Computed values

At the DFT-r2SCAN level, monoclinic V$_{2}$WO$_{8}$ (Cm) shows a ρ$_{calc}$ of 4.81 g/cc, a decomposition energy (negative if stable) of 25 meV per atom and a cohesive energy E$_{c}$ of 6.03 eV/atom.
At the r2SCAN+rVV10 level, orthorhombic LaAlSiS$_{5}$ (Fmmm) shows a ρ$_{calc}$ of 2.60 g/cc, a decomposition energy (negative if stable) of 108 meV per atom and a cohesive energy E$_{c}$ of 4.92 eV/atom.